Calculated properties

formula & space group & case & theory & remark & result \\
\hline
intermediate in the aqueous cleavage of the Si-N bond of SiCl(OH)2-NHSiH3 (a cluster model of nitride with leftover Cl) by HF with H3O⁺ & - & 3 further explicit waters, etchant at 1 mol/L, its parts already together, associative path; at this point: adduct & ωB97M-V/SMD//B3LYP-D4 & - & Wiberg bond index of the Si–N bond to the leaving group 0.46; IAO charge on the central Si atom 1.80 e; IAO partial charge of the leaving nitrogen atom -0.93 e; bond order (Wiberg) of the new Si–F linkage 0.59 \\
first intermediate in the aqueous cleavage of the Ti-O bond of Ti(OH)2F-OTi(OH)3 (a cluster model of TiO2) by HF with H3O⁺ & - & 3 further explicit waters, etchant at 1 mol/L, its parts already together, a path on which the metal first binds the new group; at this point: with the bond whole and a new group other than water on the metal & ωB97M-V/SMD//B3LYP-D4 & - & Wiberg bond index of the Ti–O bond to the leaving group 1.17; IAO charge on the central Ti atom 1.58 e; IAO partial charge of the leaving oxygen atom -0.68 e \\
amorphous HfSiO4 & - & reaction Hf-O + H2O → Hf-OH + H-O of one molecule with one Hf-O bond, at one 1.98 Å bond picked as typical, with the attacked Hf bonded to 6 O, and the leaving O to 1 Si and 1 Hf at an angle of 134° to the bond & r²SCAN+rVV10 & a learned potential made the glass; other bonds change too & ZPE correction to the energy of the reactant complex (relative to the isolated molecule and pristine glass) 0.12 eV \\
B-Ta2O5 & - & Pd_i & DD-RSH-CAM & a further charge may be stable; a lower state may be missing; this method missed its lab check & upper limit of the stable charge-state range 4 e; lowest thermodynamically stable charge state 0.00 e \\
CoSi2 & Fm-3m & Ni diffusion by exchange with a vacancy, substitutional on the Co site, paired with a Co vacancy, chemical potentials limited by the elemental phases or spontaneous vacancy formation, competing compounds neglected & r²SCAN & this method missed its lab check; an upper bound; diffusion in real samples may be far faster & activation energy of diffusion with equilibrium vacancies, Co-rich 4.74 eV; activation energy of diffusion with equilibrium vacancies, Si-rich 3.51 eV \\
OH/H-terminated Si(100)-(2×1) (one of each per dimer, all OH on the same side of the dimer row) & - & C atom (in C6H10; bonded to 2 C, and to Si of the surface; one of 2 alike) of reacted 3-hexyne (inserted into a surface Si-Si bond), adsorbate coverage of 0.85 per nm² & r²SCAN ΔSCF on r²SCAN+rVV10 geometries & other products may be lower & C 1s core-electron binding energy (CEBE) from the adsorbate-free substrate's vacuum level on a scale anchored to one measured line 288.17 eV \\
N on O's site in amorphous In-Ga-Zn oxide (In:Ga:Zn = 2:2:1) & - & at an O site originally bonded to Ga at 1.83 Å, Ga at 1.99 Å, In at 2.14 Å & DD-PBE0 & a learned potential made the glass; not checked against measurements, and a related check on crystals missed; a single hole may be bound too weakly; one site in one model & (0/+) level's depth below the conduction band minimum 1.75 eV; (-/0) level's depth below the conduction band minimum 0.98 eV; (0/+) level relative to the valence band maximum 1.62 eV; (-/0) level relative to the valence band maximum 2.40 eV \\
clean alpha-Al2O3 (0001) & - & ordered monolayer of the thiol C11H24OS (R-SH → RS* + H*, R = 11-hydroxyundecyl, H* on a surface anion), molecular coverage 5.11 nm⁻², 1 per periodic cell & BEEF-vdW on rev-vdW-DF2 geometries & this kind of calculation missed its lab check; such changes were mostly too negative & work function shift relative to the uncoated surface, from the vacuum potential step in the absence of band bending 1.04 eV \\
non-crystalline In–Ga–Zn oxide with [In]:[Ga]:[Zn] = 4:2:3 & - & O atom (of a hydroxyl; neighbours In at 2.08 Å (which has 6 O), In at 2.20 Å (5 O); H at 0.971 Å; 0.97 Å from the defect) at interstitial H (charge +1; as a hydroxyl; nearest metals Ga at 2.4 Å, Zn at 2.5 Å, In at 2.5 Å, Zn at 2.7 Å and In at 2.7 Å), 1 eV broadening applied, energy calibrant: measured ZnO peak & LAK with a full core hole on r²SCAN geometries & such values missed their lab check; a learned potential made the glass & O K-edge onset energy (σ = 0.25 Mb) 533.20 eV; O K-edge XAS centroid (528–548 eV) 539.29 eV; X-ray absorption peak energy Ep (O K edge, 1st of 2 peaks) 535.1 eV; O K-edge NEXAFS peak energy (2nd peak out of 2) 538.0 eV \\
Ru(tmm)(CO)3 adsorbed on Al-terminated RuAl(100) & - & tmm: trimethylenemethane & detailed balance with unit sticking on r²SCAN+rVV10//rev-vdW-DF2 & the same calculation in rev-vdW-DF2 missed its lab check on binding energies & log10 of the thermal desorption rate constant k_des in s⁻¹ at 200 °C 1.8; log10 of the thermal desorption rate constant k_des in s⁻¹ at 300 °C 4.6; log10 of the thermal desorption rate constant k_des in s⁻¹ at 400 °C 6.5 \\
Br⁺ elimination from BFBr2⁺ in vacuum to yield BFBr & - & - & ωB97M-V//ωB97X-D3(BJ) & not checked against measurements & dissociation energy D_0 5.33 eV \\
gas-phase reaction IrCl3 → IrCl2 + Cl & - & - & a collision-limit estimate on PBE0-D3(BJ) & not checked against measurements; spin-orbit coupling is treated only roughly & upper-bound log10 k(p→∞) at 200 °C, with k in s⁻¹ -12.3; upper-bound log10 k(p→∞) at 300 °C, with k in s⁻¹ -7.6; upper-bound log10 k(p→∞) at 400 °C, with k in s⁻¹ -4.2 \\
cuprite Cu2O & - & Cd_Cu, at the chemical-potential limit giving the lowest formation energy, Δμ(Cd) = -0.95 eV, Δμ(Cu) = 0 eV (elemental references) & r²SCAN with HSE06 band edges & not converged with the cell's size; not checked against measurements & E_f(q = +1, EF = E_VBM) 0.33 eV; E_f(q = 0, EF = E_VBM) 1.57 eV; E_f(q = -1, EF = E_VBM) 3.35 eV; defect formation enthalpy with the Fermi energy at midgap 1.34 eV \\
amorphous In-Ga oxide (In:Ga = 2:1) & - & O atom (bonded to 1 In and 2 Ga at 1.84 to 2.10 Å), defect-free, quenched sample 1 & r²SCAN & such values missed their lab check; a learned potential made the glass & ¹⁷O quadrupolar coupling constant C_Q 4.32 MHz; asymmetry parameter η of the electric field gradient tensor 0.15 \\
product complex of the gas-phase ligand exchange Cu(hfac)(vtms) + AlH3 → CuH(vtms) + AlH2(hfac) & - & singlet; hfac: hexafluoroacetylacetonate, vtms: vinyltrimethylsilane, SiC5H12 & ωB97X-D3(BJ) & - & Cu-O bond length (bond that breaks during the reaction) 3.40 Å; Mayer bond order (MBO) of the Cu–O bond cleaved during the reaction 0.00; Al-H bond length (bond that breaks during the reaction) 1.82 Å; Mayer bond order (MBO) of the Al–H bond cleaved during the reaction 0.46; separation of the copper and hydrogen atoms between which the reaction forms a bond 1.62 Å; Mayer bond order for the copper–hydrogen bond established in the course of the reaction 0.42 \\
reaction NH3* + F* → NH2* + HF* on Al-terminated γ-TiAl(110) & - & - & rev-vdW-DF2 & not checked against measurements & reaction energy at infinite separation of the adsorbed species 1.07 eV \\
wurtzite GaN & P63mc & In_Ga–V_N complex, total spin moment of 1 μB in the +2 charge state and 0 μB in the +1 charge state & HSE & such values missed their lab check & emission FWHM at 0 K for electron capture in charge state +2 0.40 eV \\
reaction Ir(EtCp)* → Ir* + (EtCp)* on Ir(211) & - & - & RPBE//rev-vdW-DF2 & the saddle has no imaginary mode on a rigid slab; the barrier may be too low, as DFT didn't follow the whole path; a much lower path may exist & Ea from the adsorbed reactant 1.46 eV \\
cyclo[CH2CH2CH2CHCHCH] adsorbed on Si-terminated C49-TiSi2(021) (axes a < c < b) & - & - & rev-vdW-DF2 & the surface itself rearranges & net atoms-in-molecules (AIM) charge of the adsorbate -1.62 e; ΔΦ_ads at an area of 1.36 nm² per adsorbate -0.65 eV; highest unscaled harmonic adsorbate frequency ω_max 2973 cm-1 \\
monoclinic ZrO2 & P21/c & Sc_Zr–H_i complex, charge 0, C1 symmetry, atom: the defect's H, with 1 O and 1 Sc as neighbours & r²SCAN & - & highest single-atom vibrational wavenumber with all other atoms frozen 3304 cm-1; middle principal Einstein frequency of the atom with the rest of the lattice held fixed 899 cm-1; lowest principal Einstein frequency of the atom with the rest of the lattice held fixed 790 cm-1 \\
gas-phase reaction [Lu(NEtMe)3]2 → 2 Lu(NEtMe)3 & - & - & a collision-limit estimate on PBE0-D3(BJ) & not checked against measurements & upper-bound log10 k(p→∞) at 200 °C, with k in s⁻¹ -7.9; upper-bound log10 k(p→∞) at 300 °C, with k in s⁻¹ -3.0; upper-bound log10 k(p→∞) at 400 °C, with k in s⁻¹ 0.4 \\
clean (100) surface of TiN & - & C atom (bonded to H, C and N; 3.0 Å above the adsorbate-free surface's top heavy atom) of intact adsorbed imidazole, adsorbate coverage of 0.86 per nm² & r²SCAN+rVV10 & - & length of the C–H bond 1.08 Å; C-C bond distance 1.37 Å; length of the C–N bond 1.37 Å \\
amorphous gallium zinc oxide with an atomic Ga:Zn ratio of 1:5 & - & O atom (bonded to 1 Ga and 2 Zn; 3.71 Å from the defect) at an O vacancy (charge 0; the missing O was bonded to 4 Zn; nearest metals Zn at 1.5 Å, Zn at 1.6 Å, Zn at 2.3 Å, Zn at 2.4 Å and Zn at 3.6 Å) & LAK on r²SCAN geometries & such values missed their lab check; a learned potential made the glass & ¹⁷O quadrupolar coupling constant C_Q 4.32 MHz \\
perovskite phase of NdLuO3 & - & Pnma, cell relaxed at zero pressure, pseudocubic frame with a ≤ b ≤ c & r²SCAN+rVV10 & - & unit cell parameter a 4.111 Å; lattice constant b 4.111 Å; c-axis length 4.119 Å; V_cell/Z 69.56 Å³ \\